(010) K2PbSiTe4 surface (C2/m), film 10.5 angstroms in thickness by r²SCAN -> vacuum work function 4.1 eV
InSbSeTe2 (R3m), sheet, 3 layers by rev-vdW-DF2 (remark: doubtful) -> vacuum work function 4.5 eV
(100) TiTaSiGe surface (Pmmn), film 3.6 angstroms in thickness by GGA-PBE -> vacuum work function 4.0 eV
(110) ScTaMnCo surface (P4mm), film 8.6 angstroms in thickness by GGA-PBEsol (remark: doubtful) -> vacuum work function 4.2 eV
HfTiS2Se2 (Pm), sheet, 2 layers by PBE+D3(BJ) -> vacuum work function 5.5 eV
NaHg2, (10-10) film, about 14 Å thick by r²SCAN -> vacuum work function 3.8 eV
(110) LiRuIn2 surface (Fm-3m), film 9.1 angstroms in thickness by r²SCAN -> vacuum work function 4.3 eV
RuPt4, (001) film, about 14 Å thick ({110} on the underlying cubic axes), with Au for the outermost Pt by GGA-PBEsol -> vacuum work function 4.8 eV